DFT results

When MgBeGe2P4 (space group C2) is calculated with mBJ, the median of the optical transition energies is 5.176 eV. We ran N12-SX on ZnAlNO (space group Pca21) and found that its median of the optical transition energies is 10.89 eV. We ran GGA-PBEsol on Ca4GeTe5 (space group I4/mmm) and found that its median of the optical transition energies is 3.359 eV. We ran rev-vdW-DF2 on MoW3S4Se4 (space group Pm) and found that its median of the optical transition energies is 4.003 eV and its E_mix (ref. WSSe and MoSSe, both Pnnm) is -0.994 meV per atom. When Bi2TaNbO8 (space group P2) is calculated with r²SCANh, the median of the optical transition energies is 7.404 eV. When Ag4B4TeSSe6 (space group P1) is calculated with TASK, the median of the optical transition energies is 5.829 eV. We ran r²SCAN on Cd5BeS3Te3 (space group Cm) and found that its median of the optical transition energies is 5.163 eV. We ran M06-HF on Ba4ZnCdAs2Sb2 (space group Cm) and found that its median of the optical transition energies is 7.655 eV. We ran GGA-PBEsol on GaIn2N3 (space group Cc) and found that its median of the optical transition energies is 4.039 eV. When Ge4SeTeS2 (space group Pm) is calculated with HLE16, the median of the optical transition energies is 1.838 eV. We ran TASK on LuTaO4 (space group I4_1/a) and found that its median of the optical transition energies is 10.35 eV. We ran B3PW91 on SiC2N4 (space group Pn-3m) and found that its median of the optical transition energies is 8.074 eV. When PbHfO3 (space group R-3c) is calculated with HSE06+BSE, the median of the optical transition energies is 6.186 eV. When wurtzite ZnO is calculated with SCAN, the median of the optical transition energies is 7.878 eV. When Pb8Se3TeS4 (space group Pm) is calculated with HSE, the median of the optical transition energies is 3.187 eV. When Ga2B2As3Sb (space group P1) is calculated with HSE, the median of the optical transition energies is 4.819 eV. When In substituting for Ga (site 3 of 3) in Ga5AlN5As (space group P3) (6.67% In) is calculated with DFT-LDA, the median of the optical transition energies is 5.834 eV. When Bi3SbSeTe5 (space group Pm) is calculated with rev-vdW-DF2, the median of the optical transition energies is 1.704 eV and the E_mix (ref. Sb4SeTe5 and Bi4SeTe5, both P2/m) is 2.353 meV per atom. We ran rev-vdW-DF2 on Se8Te3O (space group C2) and found that its median of the optical transition energies is 2.014 eV. We ran DD-r²SCANH on SrInGaS4 (space group I222) and found that its median of the optical transition energies is 7.786 eV. When Pb2Sn2SeTe2S (space group Pm) is calculated with r²SCAN, the median of the optical transition energies is 2.098 eV. When YGa2AlN4 (space group Pmm2) is calculated with r²SCAN, the median of the optical transition energies is 6.876 eV. When In3AgGa4S8 (space group P4/m) is calculated with r²SCAN, the median of the optical transition energies is 3.938 eV and the E_mix (ref. InGaS2 and AgGaS2, both I4/mcm) is 23.62 meV per atom. We ran RS-DDH on beta-cristobalite-type GeO2 (space group I-42d) and found that its median of the optical transition energies is 14.84 eV.